| crystal | case | method | remark | result |
|---|---|---|---|---|
| MoO2I* dissociation to MoO2* + I* at the (110) surface of molybdenum | - | harmonic transition-state theory on RPBE//rev-vdW-DF2 | - | log10 of the reverse rate coefficient in s⁻¹ per surface site at 300 °C, for unit coverages of the reacting species 9.8 |
| IrSi(011) surface reaction SiH3OC(CH3)(CHC(CH3)(O)) → SiH2OC(CH3)(CHC(CH3)(O)) + H (all species adsorbed, Si termination, axes b < a < c) | - | harmonic transition-state theory on r2SCAN+rVV10//rev-vdW-DF2 | the same calculation in rev-vdW-DF2 missed its lab check on barriers; the saddle has no imaginary mode on a rigid slab; it probably has a faster way to split; the saddle is mainly another motion than the bond's breaking | log10 of the reverse rate coefficient in s⁻¹ per surface site at 300 °C, for unit coverages of the reacting species -8.1; base-10 logarithm of the reactive sticking coefficient at 300 °C 0.0 |
| fragmentation of surface-bound [Al(N(CH3)2)2(acac)] into Al(N(CH3)2)2 and acac adsorbates on the aluminum/iridium-terminated (110) facet of IrAl | acac: acetylacetonate | harmonic transition-state theory on RPBE//rev-vdW-DF2 | the saddle has no imaginary mode on a rigid slab; the barrier may be too low, as DFT didn't follow the whole path | log10 of the reverse rate coefficient in s⁻¹ per surface site at 300 °C, for unit coverages of the reacting species 10.3; base-10 logarithm of the reactive sticking coefficient at 300 °C -13.4 |
| BO(a) → B(a) + O(a) dissociation step on the Si-terminated NbSi2(10-12) facet | - | harmonic transition-state theory on RPBE//rev-vdW-DF2 | the surface itself rearranges | log10 of the reverse rate coefficient in s⁻¹ per surface site at 300 °C, for unit coverages of the reacting species 2.1 |
| reaction Si3H8* → SiH3SiHSiH3* + H* on Ru/Si-terminated CsCl-type RuSi(110) precovered with 1.2 dmbd per nm² | 1.7 nm² cell, dmbd: 2,3-dimethylbutadiene | harmonic transition-state theory on RPBE//rev-vdW-DF2 | a bond is so stretched that an adsorbate may be little more than its pieces; an adsorbed state may be short-lived; the surface itself rearranges | log10 of the reverse rate coefficient in s⁻¹ per surface site at 300 °C, for unit coverages of the reacting species 8.4 |
| reaction TiCpCl3* + H* → TiCl3* + CpH* on Al-terminated Al3Ti(110) | - | harmonic transition-state theory on rev-vdW-DF2 | this method missed its lab check on barriers; the path may rise further; only an estimate, as no saddle converged | log10 of the reverse rate coefficient in s⁻¹ per surface site at 300 °C, for unit coverages of the reacting species 11.5 |
| reaction Cu(C2H5)* + H* → Cu* + C2H6* on Al-terminated θ-CuAl2(001) | - | harmonic transition-state theory on rev-vdW-DF2 | this method missed its lab check on barriers; the surface itself rearranges | log10 of the reverse rate coefficient in s⁻¹ per surface site at 300 °C, for unit coverages of the reacting species 3.4 |
| AlH(CH3)2* + TiF4* -> AlH(CH3)2F* + TiF3* on γ-TiAl(110) with Al termination | - | harmonic transition-state theory on r2SCAN+rVV10//rev-vdW-DF2 | the same calculation in rev-vdW-DF2 missed its lab check on barriers; the energy of spin polarization is rev-vdW-DF2's; the slab's lower magnetic state isn't used | log10 of the reverse rate coefficient in s⁻¹ per surface site at 300 °C, for unit coverages of the reacting species 10.9 |
| reaction Ru(C6H6)(chd)* → Ru(chd)* + C6H6* on Ru(0001) | chd: 1,3-cyclohexadiene | harmonic transition-state theory on RPBE//rev-vdW-DF2 | the path may rise further; only an estimate, as no saddle converged | log10 of the reverse rate coefficient in s⁻¹ per surface site at 300 °C, for unit coverages of the reacting species -15.6; base-10 logarithm of the reactive sticking coefficient at 300 °C -17.4 |
| reaction (Cp)* → cyclo[CCHCHCHCH]* + H* on Al/Ni-terminated NiAl(110) precovered with 12.8 Al per nm² | 0.94 nm² cell | harmonic transition-state theory on r2SCAN+rVV10//rev-vdW-DF2 | the same calculation in rev-vdW-DF2 missed its lab check on clean surfaces' barriers | log10 of the reverse rate coefficient in s⁻¹ per surface site at 300 °C, for unit coverages of the reacting species 2.8 |
| SiHOCH(CH2N(CH3)2)(CH3)* → SiOCH(CH2N(CH3)2)(CH3)* + H* on the Ni/Si-terminated NiSi(111) surface | - | harmonic transition-state theory on optB88-vdW//rev-vdW-DF2 | the same calculation in rev-vdW-DF2 missed its lab check on barriers; the saddle has no imaginary mode on a rigid slab | log10 of the reverse rate coefficient in s⁻¹ per surface site at 300 °C, for unit coverages of the reacting species 2.0 |
| NH2(a) → NH(a) + H(a) on Si-terminated t-MoSi2(112) predosed to a coverage of 9.7 N atoms/nm² | 1.24 nm² cell | harmonic transition-state theory on r2SCAN+rVV10//rev-vdW-DF2 | the same calculation in rev-vdW-DF2 missed its lab check on clean surfaces' barriers; the surface itself rearranges; the layer rearranges into a lower form than its reference; the layer has a lower arrangement that the search missed; the barrier may be too high, as the path starts above the reactants' lowest state; may include a further rebuilding of the surface; the barrier may be too low, as DFT didn't follow the whole path | log10 of the reverse rate coefficient in s⁻¹ per surface site at 300 °C, for unit coverages of the reacting species -7.1 |
| surface reaction SiIN(C(CH3)(NCH3))(CH3)(ads) → Me-amd(ads) + SiI(ads) on δ-Ni2Si(100) (Ni termination, b < a < c) | Me-amd: N,N'-dimethylacetamidinate | harmonic transition-state theory on r2SCAN+rVV10//rev-vdW-DF2 | the same calculation in rev-vdW-DF2 missed its lab check on barriers; a bond is so stretched that an adsorbate may be little more than its pieces | log10 of the reverse rate coefficient in s⁻¹ per surface site at 300 °C, for unit coverages of the reacting species 6.7 |
| CH3N(CH3)CH2C(CH3)(O)O* dissociation to CH3N(CH3)CH2C(CH3)O* + O* at the (111) surface of copper | - | harmonic transition-state theory on RPBE//rev-vdW-DF2 | a lower minimum than the products' lies just after the saddle | log10 of the reverse rate coefficient in s⁻¹ per surface site at 300 °C, for unit coverages of the reacting species 10.2 |
| loss of one H from SiH3OC(CF3)(CHC(CF3)(O))* to form SiH2OC(CF3)(CHC(CF3)(O))* and H* on iridium (111) | - | harmonic transition-state theory on rev-vdW-DF2 | this method missed its lab check on barriers; a pose with a barely broken bond is lower; the path may rise further; it probably has a faster way to split; only an estimate, as no saddle converged | log10 of the reverse rate coefficient in s⁻¹ per surface site at 300 °C, for unit coverages of the reacting species -14.1 |
| the reaction Si3H8* → SiH3SiH2* + SiH3* on Co/Si-terminated CoSi2(110) | - | harmonic transition-state theory on r2SCAN+rVV10//rev-vdW-DF2 | the same calculation in rev-vdW-DF2 missed its lab check on barriers; a bond is so stretched that an adsorbate may be little more than its pieces; a lower path, on which other bonds change too, may exist; it probably has a faster way to split; only an estimate, as no saddle converged; a reactant or product has no intact minimum | log10 of the reverse rate coefficient in s⁻¹ per surface site at 300 °C, for unit coverages of the reacting species -12.1 |
| surface reaction Al(C2H5)(acac)(ads) → Al(C2H5)(ads) + acac(ads) on Al/Co-terminated CoAl(110) | acac: acetylacetonate | harmonic transition-state theory on r2SCAN+rVV10//rev-vdW-DF2 | the same calculation in rev-vdW-DF2 missed its lab check on barriers; the saddle has no imaginary mode on a rigid slab; DFT didn't follow the whole path; the slab's lower magnetic state isn't used | log10 of the reverse rate coefficient in s⁻¹ per surface site at 300 °C, for unit coverages of the reacting species 8.9 |
| SiHCl3* dissociation to SiCl3* + H* at the (0001) surface of cobalt | - | harmonic transition-state theory on RPBE//rev-vdW-DF2 | the path may rise further; it probably has a faster way to split; only an estimate, as no saddle converged; further bonds break past the saddle | log10 of the reverse rate coefficient in s⁻¹ per surface site at 300 °C, for unit coverages of the reacting species -5.4; base-10 logarithm of the reactive sticking coefficient at 300 °C -16.0 |
| *SiCl3CH3 → *CH3 + *SiCl3 on the Si-terminated (110) facet of Mo3Si | - | harmonic transition-state theory on RPBE//rev-vdW-DF2 | only an estimate, as no saddle converged; further bonds break past the saddle | log10 of the reverse rate coefficient in s⁻¹ per surface site at 300 °C, for unit coverages of the reacting species -8.1; base-10 logarithm of the reactive sticking coefficient at 300 °C -23.2 |
| SiCl2I2* → SiCl2I* + I* on Si-terminated TiSi(210) (b < c < a) | - | harmonic transition-state theory on rev-vdW-DF2 | this method missed its lab check on barriers; the barrier may be too low, as DFT didn't follow the whole path; it probably has a faster way to split | log10 of the reverse rate coefficient in s⁻¹ per surface site at 300 °C, for unit coverages of the reacting species 4.6; base-10 logarithm of the reactive sticking coefficient at 300 °C 0.0 |
| the reaction acac* + N2H4* → Hacac* + NH2NH* on Rh(211) | Hacac: acetylacetone (enol), acac: acetylacetonate | harmonic transition-state theory on r2SCAN+rVV10//rev-vdW-DF2 | the same calculation in rev-vdW-DF2 missed its lab check on barriers; the slab's lower magnetic state isn't used | log10 of the reverse rate coefficient in s⁻¹ per surface site at 300 °C, for unit coverages of the reacting species 7.9 |
| the reaction Al(N(CH3)2)2(acac)* → Al(N(CH3)2)(acac)* + N(CH3)2* on Al/Sc-terminated Al3Sc(111) | acac: acetylacetonate | harmonic transition-state theory on RPBE//rev-vdW-DF2 | - | log10 of the reverse rate coefficient in s⁻¹ per surface site at 300 °C, for unit coverages of the reacting species 4.5; base-10 logarithm of the reactive sticking coefficient at 300 °C -15.5 |
| Al(CH3)Br2* fragmentation step giving AlBr2* + CH3* on an W(110) slab | - | harmonic transition-state theory on optB88-vdW//rev-vdW-DF2 | the same calculation in rev-vdW-DF2 missed its lab check on barriers; a bond is so stretched that an adsorbate may be little more than its pieces; only an estimate, as no saddle converged; a reactant or product has no intact minimum | log10 of the reverse rate coefficient in s⁻¹ per surface site at 300 °C, for unit coverages of the reacting species -4.8 |
| surface decomposition of AlBrCl* to AlBr* + Cl* on the Al termination of Al3Ta(110) | - | harmonic transition-state theory on optB88-vdW//rev-vdW-DF2 | the same calculation in rev-vdW-DF2 missed its lab check on barriers; the surface itself rearranges | log10 of the reverse rate coefficient in s⁻¹ per surface site at 300 °C, for unit coverages of the reacting species 12.4 |